Simulation summary

At the PBE0-D3(BJ) level, the gas-phase reaction Ni(EtCp)2 → Ni(EtCp) + EtCp (remark: not checked against measurements) shows a reaction enthalpy at 298 K of 342.6 kJ/mol and a reaction entropy at 298 K and 1 bar of 205 J/(mol K).

At the a collision-limit estimate on r2SCAN-D4//PBE0-D3(BJ) level, the gas-phase reaction LaCl2(OMe) → LaCl2 + OMe (remark: not checked against measurements) shows a log10 of an upper bound on the high-pressure rate constant in s⁻¹ (200 °C) of -33.9, a log10 of an upper bound on the high-pressure rate constant in s⁻¹ (300 °C) of -24.9 and a log10 of an upper bound on the high-pressure rate constant in s⁻¹ (400 °C) of -18.5.

At the DFT-LDA level, Hf0.5Zr0.5O2:(Lu,Ta) in the polar Pca2₁ phase, on 12.5% and 12.5% of cation sites respectively (fully relaxed, single Hf12Zr12Lu4Ta4O64 SQS) (remark: not checked against measurements) shows a mean optical permittivity of 5.37.

At the r2SCAN+rVV10 level, the short-circuited TaN(111)/wz-Al0.67Sc0.33N(0001)/TaN(111) heterostructure with each electrode terminated by its Ta plane (thickness 8 cation layers, zigzag-chain ordering of the minority cation, B1-TaN strained to the film's in-plane lattice, single domain, abrupt interfaces, P pointing from the first layer to the last) (remark: not checked against measurements; the electrode is strained by up to 5.4%) shows a density of states at the Fermi level in cation plane 7 of 0.0074 per eV per cation and a density of states at the Fermi level in cation plane 8 of 0.031 per eV per cation.